{"compound": "monoclinic Ag2Hf2NbPO10", "space_group": "C2, No. 5", "method": "HSE06", "theoretical energy gap [eV]": 4.17}
{"compound": "trigonal Ba2BO3Br", "space_group": "P321, No. 150", "method": "DSH", "theoretical energy gap [eV]": 6.22}
{"compound": "tetragonal ordered Sr0.5Ca0.5S3", "space_group": "P-4, No. 81", "method": "TASK", "theoretical smallest direct gap [eV]": 2.300}
{"compound": "monoclinic Cs4H4TeSSe2", "space_group": "Cm, No. 8", "method": "r2SCAN", "remark": "doubtful: the cell and its end members may not have kept one structure", "mixing energy relative to Cs2H2SSe and Cs2H2TeSe in the P1 structure [meV atom⁻¹]": 1.326}